r²SCAN ΔSCF on r²SCAN+rVV10 geometries run on HfO2(-111) (monoclinic, hydroxylated, 2.3 terminal OH nm⁻² + 2.3 bridging OH nm⁻²), F atom (bonded to S; 2.6 Å above the adsorbate-free surface's top heavy atom) of intact adsorbed SF4, adsorbate coverage of 0.76 per nm² (remark: its lab check passed, but had no case like this; partly dissociated, with a bond stretched by over 18%; at best metastable, as a reacted form is lower) finished: BE(F 1s) relative to E_vac of the surface prior to adsorption (single-line experimental calibration) = 692.43 eV